First-principles data

Y2Sc5Ir3 in Cmc2_1, #36 by r²SCAN => ⟨q_Bader⟩(Y) 1.47 e, ⟨q_Bader⟩(Sc) 1.40 e, ⟨q_Bader⟩(Ir) -3.31 e
Ni2MnFe3(PO4)6 in R3, #146 by r²SCAN+U => ⟨q_Bader⟩(Ni) 1.47 e, ⟨q_Bader⟩(Mn) 2.14 e, ⟨q_Bader⟩(Fe) 2.07 e, ⟨q_Bader⟩(P) 3.90 e, ⟨q_Bader⟩(O) -1.45 e
Sr3Cu4Zn2 in C2/m, #12 by r²SCAN => ⟨q_Bader⟩(Sr) 1.26 e, ⟨q_Bader⟩(Cu) -0.72 e, ⟨q_Bader⟩(Zn) -0.45 e
KAcTe2O8 in C2/m, #12 by r²SCAN => ⟨q_Bader⟩(K) 0.89 e, ⟨q_Bader⟩(Ac) 2.43 e, ⟨q_Bader⟩(Te) 3.34 e, ⟨q_Bader⟩(O) -1.25 e
SrPdGe in P2_1/c, #14 by r²SCAN => ⟨q_Bader⟩(Sr) 1.39 e, ⟨q_Bader⟩(Pd) -0.90 e, ⟨q_Bader⟩(Ge) -0.49 e
Mg5Zn3 in I4/mmm, #139 by r²SCAN => ⟨q_Bader⟩(Mg) 1.27 e, ⟨q_Bader⟩(Zn) -2.11 e
La10Au3As8O10 in I4/m by r²SCAN => ⟨q_Bader⟩(La) 2.01 e, ⟨q_Bader⟩(Au) -0.49 e, ⟨q_Bader⟩(As) -0.62 e, ⟨q_Bader⟩(O) -1.37 e
Zn2Ga12Al5 in C2/m, #12 by r²SCAN => ⟨q_Bader⟩(Zn) 0.03 e, ⟨q_Bader⟩(Ga) -0.27 e, ⟨q_Bader⟩(Al) 0.64 e
BaPd2Bi2 in P21/m by r²SCAN+rVV10 => ⟨q_Bader⟩(Ba) 1.29 e, ⟨q_Bader⟩(Pd) -0.62 e, ⟨q_Bader⟩(Bi) -0.03 e
Ca3Al2Ge2 in Immm, #71 by r²SCAN => ⟨q_Bader⟩(Ca) 1.36 e, ⟨q_Bader⟩(Ge) -2.39 e
NaAg2F3 in Pmmn, #59 by r²SCAN => ⟨q_Bader⟩(Na) 0.90 e, ⟨q_Bader⟩(Ag) 0.73 e, ⟨q_Bader⟩(F) -0.78 e
C44H32 in P-1, #2 by r²SCAN+rVV10 => ⟨q_Bader⟩(C) -0.02 e, ⟨q_Bader⟩(H) 0.03 e